First-principles data

At the DFT (r2SCAN) level, (001) cleavage with Fe replacing Mo atoms at the fracture plane in MoSi$_{2}$ in I4/mmm (C11b-type structure, Fe coverage 2.44 nm⁻² (1 per 4 in-plane primitive cells), neutral supercell, cut across a 1.33 Å interplanar gap, both faces Si-terminated, Fe on the post-cleavage relaxed surface) shows a WF (of the face with Fe) of 4.69 eV.
At the DFT (r2SCAN) level, the TaN(11$\bar{2}$0) surface in P$\bar{6}$2m (ε-phase structure, 15.6 Å slab, relaxed in the 1×1 cell, cut between atomic planes 1.58 Å apart, with N outermost on one side and Ta on the other) (remark: may depend on the slab's thickness; r2SCAN probably overstates the clean faces' magnetism; the clean faces are a reconstruction, which may need heat to form) shows a WF (on the side cut with N outermost) of 5.08 eV and a WF (on the side cut with Ta outermost) of 3.87 eV.
At the LDA on rescaled PBEsol geometries level, the Pt(243) surface in Fm$\bar{3}$m (vicinal to (111), no surface reconstruction) (remark: not checked against measurements) shows a WF of 5.88 eV. In the lab, Pt (Fm-3m) shows a work function of 5.36 eV (approximate value).
According to DFT (r2SCAN), (111) cleavage with B replacing Si atoms at the fracture plane in CoSi$_{2}$ in Fm$\bar{3}$m (fluorite prototype, 2.05 B/nm² or 1 per 4 primitive cells in the plane, uncharged cell, cleavage between planes with d = 1.53 Å, Si outermost on both fracture surfaces, B on the surface once the cleaved slab is relaxed) has a WF (of the face with B) of 5.08 eV.